Simulation summary

Ni6AuPd5Co2 (C2); PBEsol; net magnetic moment μ 0.66 μ_B/atom
ordered In0.625Ga0.375Te0.25Se0.75 (Cm), two-dimensional crystal, 1 layer; rVV10; formation energy per atom -0.37 eV atom⁻¹
beryllium diphosphide (BeP2) (P4_12_12); EV93; theoretical maximum bandgap in the neighbourhood of the Fermi energy 1.600 eV; theoretical highest occupied to lowest unoccupied eigenvalue gap 1.600 eV
InLa, (110) thin film, about 14 Å thick, with Cd for the outermost In; r2SCAN; average DOS within approximately ±0.2 eV of the Fermi level 0.962 states/eV per atom
β-NaFeO2-type lithium indium sulfide, Li_In^0 center, 32-atom cell; r2SCAN; total magnetization of the cell 2 μ_B; max. atomic spin moment ms 0.395 μ_B
MAX-phase GaTi2C, Sn_Ga center, 1 in 8; MS1 (remark: doubtful: it includes the strain energy of another functional's geometry); energy of substitution -0.24 eV
(100) Ag2S3 surface (Fdd2), 9.0 Å film; HISS; theoretical electronic band gap 2.04 eV
NbTi2HfN4 (P4mm), Ti_Nb^0 center, 32-atom cell; HSEsol; average DOS within approximately ±0.4 eV of the Fermi level 0.331 states/eV per atom
Al4CuRu, (100) thin film, about 12 Å thick; r2SCAN; work function 4.36 eV
GaPt2Ti (Pmmn), Ge_Ga center, 1 in 8; HSE06; average DOS within approximately ±0.4 eV of the Fermi level 0.397 states/eV per atom
SnHgAg2S2Se2 (C2), Au_Ag center, 25% Au; PBEsol+D3; theoretical maximum bandgap in the neighbourhood of the Fermi energy 0.446 eV; theoretical highest occupied to lowest unoccupied eigenvalue gap 0.446 eV
(110) CuAg4La5 surface (P4/mmm), 7.8 Å film; HSE06; work function 2.94 eV